Calculated properties

HSE06 run on Zn replacing Al near the interface of an amorphous Al₂O₃ layer on amorphous InGaZnO₄, z = 0.4 Å into a-Al₂O₃ (z = 0 at interface 2), bonding neighbors: 4 O (remark: one site in one model; involves a charge at which the stack's own anions bond to each other; this method missed its lab check) finished: transition level above valence band of amorphous InGaZnO4 (+1/-1) = 1.20 eV, transition level below conduction band of amorphous InGaZnO4 (+1/-1) = 1.42 eV, transition level above valence band of amorphous Al2O3 (+1/-1) = 1.06 eV, transition level below conduction band of amorphous Al2O3 (+1/-1) = 4.38 eV
r2SCAN run on In replacing Hf near the interface of an amorphous HfO₂ layer on amorphous InGaZnO₄, z = 0.4 Å into a-HfO₂ (z = 0 at interface 1), bonding neighbors: 6 O (remark: one site in one model; a metastable level in HSE06; includes a wider rearrangement of the stack; involves a charge at which the stack's own anions bond to each other; not converged with the cell's size; the same calculation in HSE06 missed its lab check) finished: transition level above valence band of amorphous InGaZnO4 (+1/0) = 0.83 eV
HSE06 run on C_O+H near the a-SiO₂/a-InGaZnO₄ interface (model 2), z = 1.7 Å into amorphous SiO₂, with z = 0 at interface 1 (remark: one site in one model; the passivant doesn't stay bonded at the defect; includes a wider rearrangement of the stack; an unsure charge correction; this method missed its lab check) finished: transition level above valence band of amorphous InGaZnO4 (+4/+1) = 1.54 eV